gamma-InSe (R3m), at 1.5 GPa
functional: LDA
average volume per atom: 27 Å³ per atom

Ag2HgSiS2Se2 (Fmm2)
functional: HSE06
average volume per atom: 24 Å³ per atom

CsGaPH (P3m1)
functional: r²SCAN+D4
average volume per atom: 23 Å³ per atom

PtNO2F6 (Cmmm), 1.5 GPa
functional: LDA
remark: doubtful: the run may have ended in a false, metastable or unconverged electronic or spin state
average volume per atom: 11 Å³ per atom